Ag1 Cu1 Hg1 Se4 Sn1 in Ama2, #40 by MS0 (remark: doubtful: it includes the strain energy of another functional's geometry) -> total-energy difference E − E(ordered I-4) 42.57 meV/atom
Ag2 Cl4 Zn1 in Fmm2, #42 by CAM-B3LYP (remark: doubtful: it includes the strain energy of another functional's geometry) -> total-energy difference E − E(ordered I-4) -10.49 meV/atom